With r²SCAN on HSE06 geometries, we obtain for Ta substituting for Hf in orthorhombic hafnium(IV) oxide (space group No. 29) (charge -1, spin 1, about C1 symmetry, nucleus: O with 2 Hf at 2.01 to 2.07 Å and 1 Ta at 2.18 Å, 2.18 Å from the atom with the most spin) (remark: the electron may be partly the host's own) an oxygen-17 quadrupole coupling constant (QCC) of 1.80 MHz and a Voronoi spin population of the atom of 0.068 electrons. With r²SCAN on HSE06 geometries, we obtain for Ga on Ge's site next to Ga on Ge's site in rutile GeO2 (space group P42/mnm) (charge 0, spin 1, about Cs symmetry, nucleus: O with 1 Ge at 1.93 Å and 2 Ga at 2.04 to 2.06 Å, with the most spin) an oxygen-17 quadrupole coupling constant (QCC) of -9.39 MHz and a Voronoi spin population of the atom of 0.715 electrons. With r²SCAN on HSE06 geometries, we obtain for a defect pair of Zr substituting for Y and F substituting for O in cubic yttrium sesquioxide (space group No. 206) (charge -1, spin 1/2, on the Y site with 6 O at a mean 2.28 Å, about C1 symmetry, nucleus: O with 4 Y at 2.23 to 2.28 Å, 4.06 Å from the atom with the most spin) an oxygen-17 quadrupole coupling constant (QCC) of -0.88 MHz and a Voronoi spin population of the atom of 0.060 electrons. Calculations on Rh substituting for Sn in cassiterite (tin(IV) oxide) (charge 0, spin 1/2, about D2h symmetry, nucleus: O with 1 Rh at 2.01 Å and 2 Sn at 2.06 to 2.07 Å, 2.01 Å from the atom with the most spin, mean of 4 alike) with r²SCAN on HSE06 geometries yield an oxygen-17 quadrupole coupling constant (QCC) of 7.15 MHz and a Voronoi spin population of the atom of 0.030 electrons. With r²SCAN on HSE06 geometries, we obtain for a defect pair of Mg substituting for Ga and F substituting for O in monoclinic gallium sesquioxide (charge +1, spin 1/2, on the O site with 3 Ga at a mean 1.91 Å and the Ga site with 6 O at a mean 2.00 Å, about C1 symmetry, nucleus: O with 3 Ga at 1.85 to 1.93 Å, 2.77 Å from the atom with the most spin) an oxygen-17 quadrupole coupling constant (QCC) of 6.20 MHz and a Voronoi spin population of the atom of 0.045 electrons. Calculations on a defect pair of Sr substituting for La and F substituting for O in hexagonal lanthanum sesquioxide (charge +1, spin 1/2, on the O site with 6 La at a mean 2.73 Å, about C1 symmetry, nucleus: O with 3 La at 2.34 to 2.49 Å and 1 Sr at 2.43 Å, 3.06 Å from the atom with the most spin) with r²SCAN on HSE06 geometries (remark: a lower, rearranged state exists) yield an oxygen-17 quadrupole coupling constant (QCC) of -2.01 MHz and a Voronoi spin population of the atom of 0.083 electrons. Calculations on a defect pair of Cl substituting for O and C substituting for O in baddeleyite (zirconium(IV) oxide) (charge 0, spin 1/2, on the O site with 4 Zr at a mean 2.21 Å and the O site with 3 Zr at a mean 2.09 Å, about C1 symmetry, nucleus: O with 3 Zr at 2.04 to 2.18 Å, 4.27 Å from the atom with the most spin) with r²SCAN on HSE06 geometries (remark: this charge is never the stable one; the sign means little, as η is near 1) yield an oxygen-17 quadrupole coupling constant (QCC) of 0.37 MHz. With r²SCAN on HSE06 geometries, we obtain for Au substituting for Hf in hafnium zirconate (space group No. 7) (polar orthorhombic phase, Hf and Zr in alternate (001) planes, charge -2, spin 1/2, about C1 symmetry, nucleus: O with 1 Zr at 2.07 Å, 1 Hf at 2.08 Å and 1 Au at 2.09 Å, 2.09 Å from the atom with the most spin) an oxygen-17 quadrupole coupling constant (QCC) of -4.46 MHz and a Voronoi spin population of the atom of 0.107 electrons. Calculations on Mo on Zn's site in wurtzite ZnO (space group P63mc) (charge +3, spin 1/2, about Cs symmetry, nucleus: O with 3 Zn at 1.95 to 1.98 Å and 1 Mo at 2.16 Å, 2.16 Å from the atom with the most spin) with hybrid DFT (HSE06) (remark: the sign means little, as η is near 1) yield an oxygen-17 quadrupole coupling constant (QCC) of 0.47 MHz and a quadrupolar asymmetry parameter ηQ of 1. Calculations on S on O's site next to interstitial O in α-quartz SiO2 (space group P3221) (charge -1, spin 1/2, about C1 symmetry, nucleus: O with 2 Si at 1.60 to 1.64 Å, 3.03 Å from the atom with the most spin) with r²SCAN on HSE06 geometries (remark: this charge is never the stable one) yield an oxygen-17 quadrupole coupling constant (QCC) of -5.55 MHz and a Voronoi spin population of the atom of 0.010 electrons. With r²SCAN on HSE06 geometries, we obtain for Tc substituting for Ti in rutile titanium(IV) oxide (charge +1, spin 1, about C2 symmetry, nucleus: O with 1 Tc at 1.90 Å and 2 Ti at 2.03 to 2.07 Å, 1.9 Å from the atom with the most spin, mean of 2 alike) an oxygen-17 quadrupole coupling constant (QCC) of -1.59 MHz and a Voronoi spin population of the atom of 0.038 electrons. With r²SCAN on HSE06 geometries, we obtain for a defect pair of N substituting for O and F substituting for O in alpha-aluminum(III) oxide (space group No. 167) (charge +1, spin 1/2, about C1 symmetry, nucleus: O with 4 Al at 1.85 to 2.02 Å, 2.64 Å from the atom with the most spin) an oxygen-17 quadrupole coupling constant (QCC) of 2.37 MHz and a Voronoi spin population of the atom of 0.042 electrons. Calculations on a defect pair of Y substituting for Zr and P substituting for Si in tetragonal zirconium(IV) silicate (space group No. 141) (charge +1, spin 1/2, about Cs symmetry, nucleus: O with 1 Si at 1.60 Å and 2 Zr at 2.15 to 2.30 Å, 2.67 Å from the atom with the most spin, mean of 2 alike) with hybrid DFT (HSE06) (remark: the sign means little, as η is near 1) yield an oxygen-17 quadrupole coupling constant (QCC) of -2.36 MHz and a quadrupolar asymmetry parameter ηQ of 0.99.